Calculated properties

Within DFT (PBEsol), Sc4CoZnAlGa [R3m] (1 + 1 superlattice) is found to have a density ρ of 4.762 g/cc, an average distance from each atom to its closest neighbor of 2.765 Å, a lattice constant a of 4.632 Å, a c-axis lattice parameter of 22.57 Å, an average distance from Ga to its 14 nearest neighbors of 3.030 Å and an average distance from Al to its 14 nearest neighbors of 3.012 Å.

Within DFT (r2SCAN), AgAuIn4 [P-6m2] (1 + 1 superlattice) is found to have a density ρ of 9.244 g/cc, an average distance from each atom to its closest neighbor of 2.871 Å, a lattice constant a of 3.466 Å, a c-axis lattice parameter of 13.20 Å, an average distance from Ag to its 6 nearest neighbors of 2.903 Å and an average distance from Au to its 6 nearest neighbors of 2.838 Å.

F$_2$Ir$_2$SeTe [P3m1] (1/1 superlattice) was studied in HSE06+D3, where its density ρ equals 9.661 g/cc, its average distance from each atom to its closest neighbor equals 2.369 Å, its lattice constant a equals 3.542 Å, its c-axis lattice parameter equals 9.951 Å, its average distance from Se to its 3 nearest neighbors equals 2.379 Å and its average distance from Te to its 3 nearest neighbors equals 2.489 Å.

ordered RuPSe$_{0.5}$S$_{0.5}$ [Pc] (2/2 superlattice) was studied in hybrid DFT (HSE06), where its density ρ equals 6.768 g/cc, its average distance from each atom to its closest neighbor equals 2.293 Å, its lattice constant a equals 5.780 Å, its b lattice parameter equals 5.831 Å, its c-axis lattice parameter equals 5.863 Å and its cell angle beta (conventional cell) equals 111.3 degrees.

Ba$_2$BrClH$_2$O$_2$ [P3m1] (2/2 superlattice) was studied in hybrid DFT (HSE06), where its density ρ equals 3.831 g/cc, its average distance from each atom to its closest neighbor equals 1.915 Å, its lattice constant a equals 4.462 Å, its c-axis lattice parameter equals 21.32 Å, its average distance from Br to its 13 nearest neighbors equals 3.490 Å and its average distance from Cl to its 13 nearest neighbors equals 3.370 Å.

Within r2SCAN+D3(BJ), ordered Ta$_{0.5}$Nb$_{0.5}$S$_2$ [P-3m1] (1/1 superlattice) is found to have a density ρ of 5.765 g/cc, an average distance from each atom to its closest neighbor of 2.469 Å, a lattice constant a of 3.366 Å, a c-axis lattice parameter of 11.80 Å, an average distance from Nb to its 6 nearest neighbors of 2.472 Å and an average distance from Ta to its 6 nearest neighbors of 2.465 Å.

Within DFT (r2SCAN), ordered Cu$_3$Si$_{0.5}$Ge$_{0.5}$ [P2$_1$/m] (2/2 superlattice) is found to have a density ρ of 8.318 g/cc, an average distance from each atom to its closest neighbor of 2.514 Å, a lattice constant a of 4.491 Å, a b lattice parameter of 5.183 Å, a c-axis lattice parameter of 8.268 Å and a cell angle beta (conventional cell) of 90.00 degrees.

Mn2Fe4SnSi [P4/mmm] (1 + 1 superlattice) was studied in DFT (PBEsol), where its density ρ equals 8.598 g/cc, its average distance from each atom to its closest neighbor equals 2.430 Å, its lattice constant a equals 3.973 Å, its c-axis lattice parameter equals 5.872 Å, its average distance from Si to its 8 nearest neighbors equals 2.387 Å and its average distance from Sn to its 8 nearest neighbors equals 2.559 Å.